Calculated properties

Within DFT-PBE, scandium aluminum arsenide (ScAlAs2) (No. 156) is found to have an elastic constant C33 of 91.70 GPa, an elastic constant C44 of 9.26 GPa, a VRH Poisson's ratio of 0.382, a speed of sound (longitudinal, polycrystalline) of 4.717 km s⁻¹, a polycrystalline shear wave velocity of 2.059 km s⁻¹ and a θD^el of 232.9 K.